compound  symmetry  case  method  site-averaged C 1s BE (initial-state approximation) [eV]  range of initial-state C 1s binding energies across sites [eV]
Sc3C4  P4/mnc  element: C  r²SCAN, initial state alone  283.41  3.24